Simulation summary

Task: estimate the r2SCAN, of the electrons alone, at long wavelengths result for tetragonal La3O4Br (P4/mmm).
Answer: refraction index 2.019 and Δn 0.156

Q: What does r2SCAN+rVV10 give for monoclinic K2CsP11 (C2)?
A: The total magnetic moment per atom is 0.00 Bohr magnetons per atom.